DFT (r2SCAN) run on In₇AlAs₈ (space group F4̄3m) finished: mean static permittivity = 14.7, mean polar phonon = 30 meV, mean phonon = 20 meV
DFT (r2SCAN) run on Ga₄Sb₃As (space group I4̄2m) finished: mean static permittivity = 15.9, mean polar phonon = 30 meV, mean phonon = 19 meV; vs lab value: GaAs0.25Sb0.75 (alloy): static permittivity = 13.6 (film, 77 K, spectral thermal emittance)
DFT (r2SCAN) run on MgHgS₂ (space group P3m1) finished: mean static permittivity = 11.4, mean polar phonon = 30 meV, mean phonon = 24 meV
DFT (r2SCAN) run on CaC2-type BaO₂ finished: mean static permittivity = 14.4, mean polar phonon = 43 meV, mean phonon = 31 meV; vs lab value: static permittivity = 10.7 (C11, at 2 MHz)